## cubic In2O3, defect pair of Sn on the In site and N on the O site, defect charge +1, C1 point symmetry
HSE06 at r²SCAN's lattice results
bond length N-Sn (at the defect): 2.118 Å